Computed values

* Ag5Cu3 (P4mm, #99), Cd replacing Cu (Cd_Cu) (site 1 of 3), 1 in 12: PBEsol ΔE_sub -0.12 eV
* C2SeSnV4 (P-6m2, #187), Si replacing C (Si_C), 1 in 8: PBEsol ΔE_sub 2.13 eV
* PtZn2Zr (F-43m, #216), Ag replacing Zn (Ag_Zn) (next to 4 Pt and 4 Zn), 1 in 16: PET-OMat-S (machine-learned potential) ΔE_sub 0.59 eV
* Cu2CdSiS2Te2 (C2), Br substituting for Te, 1 in 8: PBEsol ΔE_sub 0.50 eV
* CaPtSb (Pnma, #62), Si replacing Sb (Si_Sb), 1 in 8: HSE06 ΔE_sub 0.28 eV
* AgCdKSe2 (P-1, #2), Cu replacing Ag (Cu_Ag) (site 2 of 2), 1 in 6: HSE06 (remark: doubtful: it includes the strain energy of another functional's geometry) ΔE_sub -0.16 eV
* Mg2YAu2 (I4/mmm), Ga substituting for Au, 1 in 10: r2SCAN ΔE_sub 0.56 eV
* 4H-SZn, Sn replacing Zn (Sn_Zn) (site 2 of 2), 1 in 16: HSE06 ΔE_sub 2.78 eV
* AsSn2Te (R-3m, #166), I replacing Te (I_Te), 1 in 7: BLYP (remark: doubtful: it includes the strain energy of another functional's geometry) ΔE_sub -0.75 eV
* B2Rh3Tb (P6/mmm, #191), Cl replacing B (Cl_B), 1 in 12: PBEsol ΔE_sub 2.23 eV
* Al2GaP3 (P31m, #157), Ge replacing Ga (Ge_Ga), 1 in 6: PBEsol ΔE_sub 1.43 eV
* MoSiTi (P31m, #157), Hf replacing Ti (Hf_Ti), 1 in 9: TM (remark: doubtful: it includes the strain energy of another functional's geometry) ΔE_sub -0.07 eV